Calculated properties

When the reaction OH(surface) + 1/2 Br2(g) → Br(surface) + 1/2 O2(g) + 1/2 H2(g) on hydroxylated rutile SnO2(110), with 4.7 terminal OH and 4.7 bridging OH per nm², after replacing 2.3 OH per nm² by Br (1.29 nm² cell) is calculated with RPBE//r2SCAN+rVV10 (remark: not checked against measurements; sensitive to the slab's thickness), the average reaction energy from zero to this coverage is 1.57 eV. We ran DD-RSH-CAM on rhenium replacing gallium (Re_Ga) in cubic ordered Ga0.875Al0.125As (F-43m) (an ordered alloy, on the 4a site with 4 As neighbours at a mean 2.46 Å) (remark: spin-orbit coupling matters here, and is left out; less sure for a partly filled d or f shell; a charge may not be stable) and found that its (0/-1) thermodynamic transition level above the valence band edge is 1.62 eV and its (0/-1) thermodynamic transition level below the conduction band edge is 0.09 eV. We ran r2SCAN+rVV10 on the reaction Sr-O + HCl → Sr-Cl + H-O of one molecule with one Sr-O bond in non-crystalline SrTiO3 (at one 2.5 Å bond picked as typical, with the attacked Sr bonded to 8 O, and the leaving O to 1 Ti and 3 Sr at angles of 94°, 106° and 114° to the bond, in the product) (remark: a learned potential made the glass; other bonds change too; the molecule falls apart with no barrier; the attacked bond doesn't fully break) and found that its Bader charge on Sr at the site of attack is 1.59 e, its Bader charge q(O) of the leaving atom is -1.32 e, its Bader charge of the molecule-derived Cl is -0.78 e and its Bader effective charge of the H atom that undergoes transfer is 0.60 e. We ran DFT-HSE06 on a pair made of a cobalt interstitial and a substitutional zinc impurity (Co_i–Zn_Si) in elemental silicon (net spin 1 μB at charge 0 and 2 μB at charge -1) (remark: the spin is unsure; the carrier changes its orbital on the way; from an extrapolated curve; such barriers missed their lab check, and real ones can be far lower) and found that its classical barrier for electron capture at charge state 0 (configuration-coordinate diagram) is 0.83 eV. We ran DD-PBE0 on HSE06 geometries on F on O's site next to Ge on Zr's site in monoclinic ZrO2 (P21/c) (charge 0, spin 1/2, on the O site with 3 Zr at a mean 2.09 Å, about C1 symmetry, nucleus: Ge with 4 O at 1.83 to 2.23 Å, part of the defect and with the most spin) (remark: this charge is never the stable one) and found that its CQ(⁷³Ge) is 31.5 MHz and its spin density integrated over the atom's Voronoi cell is 0.469 electrons. We ran r2SCAN on HSE06 geometries on mercury replacing silicon (Hg_Si) in zinc blende Si0.5Ge0.5 (F-43m) (an ordered alloy, charge -1, spin 1/2, about Cs symmetry, nucleus: Ge with 3 Si at 2.36 to 2.39 Å and 1 Hg at 2.51 Å, 4.1 Å from the atom with the most spin, mean of 2 alike) (remark: sensitive to the k-mesh) and found that its spin density integrated over the atom's Voronoi cell is 0.036 electrons. When an O atom (bonded to 1 In and 2 Ga; to 1 In, 2 Ga and 1 Zn without the defect; 2.65 Å from the defect) at interstitial H (charge -1; as a hydroxyl; nearest metals Zn at 2.5 Å, Zn at 2.5 Å, Ga at 2.6 Å, Ga at 2.6 Å and Ga at 2.9 Å) in non-crystalline In–Ga–Zn oxide with [In]:[Ga]:[Zn] = 1:2:1 is calculated with DFT-r2SCAN (remark: not checked against measurements; a learned potential made the glass; metals trap two of the electrons, and in HSE06 such forms are almost never as stable as charge +1; includes a lasting rearrangement of the glass; without the cell's charged background, about 0.2 eV higher per unit of positive charge; with the core hole its sign may differ), the initial-state oxygen 1s core-electron binding energy minus its mean value in the film without defects is 0.24 eV and the change in the atom's initial-state O 1s binding energy on introducing the defect is -0.21 eV. We ran RPBE//r2SCAN+rVV10 on the reaction Zn-O-H* + ZnEt2 → Zn-O-ZnEt* + C2H6 (next cycle's ligand exchange; following O-H* + ZnMe2 → O-ZnMe* + CH4 and then O-ZnMe* + H2O → O-Zn(OH)* + CH4; the grafted Zn is bonded to one O and one OH of the surface) on α-cristobalite SiO2(101) slab with 4.9 single Si–OH groups per square nanometer of surface (1.63 nm² cell) (remark: not checked against measurements; the reference surface relaxed to a lower form) and found that its energy change on reactant adsorption (adsorbed minus separated) is 0.58 eV, its E(separated products) − E(separated reactants) is -0.64 eV, its reaction energy from isolated reactants to adsorbed products (before desorption) is -0.38 eV and its desorption energy of the gaseous byproduct is -0.26 eV. We ran r2SCAN with semicore states on an O atom (bonded to 4 Zn at 1.93 to 2.00 Å) in amorphous indium-zinc oxide (1:3 In:Zn) (defect-free, quenched sample 7) (remark: such values missed their lab check; a learned potential made the glass) and found that its ¹⁷O QCC (C_Q) is -1.57 MHz. When an O atom (bonded to 1 In and 2 Ga; 1.77 Å from the defect) at interstitial H (charge +1; as a hydroxyl; nearest metals Ga at 2.5 Å, In at 2.6 Å, Ga at 2.6 Å, In at 2.7 Å and In at 2.9 Å) in amorphous indium-gallium oxide (1:2 In:Ga) is calculated with DFT-r2SCAN (remark: such values missed their lab check; a learned potential made the glass), the ¹⁷O QCC (C_Q) is 4.91 MHz and the EFG asymmetry parameter η is 0.47. We ran r2SCAN+rVV10 on the band of the rock of SiH2 bonded to Cl and O (mixed with the antisymmetric Al-O stretch of O bonded to two Al and Si; one mode per cell) at the reacting site after the step O-H* + SiH2Cl2 → O-SiH2Cl* + HCl on hydroxylated α-Al2O3(0001) surface with 15.3 bridging OH groups per nm² (1.4 nm² cell) (remark: such values missed their lab check in r2SCAN+rVV10; the product may have lower forms) and found that its band position (harmonic approximation) is 671 cm⁻¹. When gaseous ZrCl2(NEtMe) (name: dichloro(ethylmethylamido)zirconium) is calculated with G0W0@ωB97X-D3(BJ)//ωB97X-D3(BJ) (remark: not checked against measurements), the EB of occupied level 1 (numbered from the HOMO, degenerate levels grouped) is 7.0 eV, the EB of occupied level 2 (numbered from the HOMO, degenerate levels grouped) is 9.3 eV, the EB of occupied level 3 (numbered from the HOMO, degenerate levels grouped) is 11.3 eV, the EB of occupied level 4 (numbered from the HOMO, degenerate levels grouped) is 11.5 eV, the EB of occupied level 5 (numbered from the HOMO, degenerate levels grouped) is 11.7 eV and the EB of occupied level 6 (numbered from the HOMO, degenerate levels grouped) is 12.3 eV. We ran DFT-r2SCAN on hexagonal tantalum(III) nitride (P-62m) (ε-phase structure, in shear on (11-20) along [0001], other stresses relaxed) and found that its energy increase ΔE relative to the unsheared crystal at 1.4% shear strain is 1.4 meV atom⁻¹, its energy increase ΔE relative to the unsheared crystal at 3.5% shear strain is 8.8 meV atom⁻¹, its energy increase ΔE relative to the unsheared crystal at 7% shear strain is 34.7 meV atom⁻¹, its energy increase ΔE relative to the unsheared crystal at 10.5% shear strain is 76.3 meV atom⁻¹, its energy increase ΔE relative to the unsheared crystal at 14% shear strain is 130.9 meV atom⁻¹ and its energy increase ΔE relative to the unsheared crystal at 17.5% shear strain is 193.8 meV atom⁻¹. When the reaction CHCHC* → CHC* + CH* on Al/Cu-terminated θ-CuAl2(101) is calculated with rev-vdW-DF2, the dTS(C–C) of the breaking bond is 2.14 Å, the magnitude of the TS imaginary frequency with the slab atoms held fixed is 282 cm⁻¹, the net Bader charge on the adsorbate in the activated complex is -3.79 e and the zero-point energy correction to the forward activation energy is -0.10 eV. We ran r2SCAN+rVV10 on the etch step *Zn + *OH + HBr(g) → *Zn-Br + H2O(g) (HBr turning OH into H2O; once the site has reacted with 1 HBr) on bare wurtzite ZnO(10-10) (1.34 nm² cell) and found that its pre-reaction highest occupied energy level of the slab with respect to vacuum is -6.03 eV, its energy of the lowest unoccupied state of the initial slab, referenced to vacuum is -4.77 eV, its E_HOMO − E_vac of the slab (after the step, any gaseous product desorbed) is -6.18 eV and its vacuum-referenced energy of the slab's lowest unoccupied state after reaction and desorption of any volatile product is -4.91 eV. When Pca2₁ Hf0.5Zr0.5O2 with 12.5% Ta on cation sites and 6.25% N on anion sites (stress-free, one quasi-random Hf14Zr14Ta4O60N4 cell, single domain, axis 1 the long one and 3 along the polarization as counted from fluorite) is calculated with DFT-r2SCAN (remark: not checked against measurements), the stiffness coefficient C44 is 91 GPa, the stiffness coefficient C55 is 88 GPa and the stiffness coefficient C66 is 128 GPa.